Simulation summary

formula; symmetry; method; mean bond length between the Pt site and its 6 nearest neighbours [Å]
TaWPtS6; Cm, no. 8; r²SCAN+D3(BJ); 2.440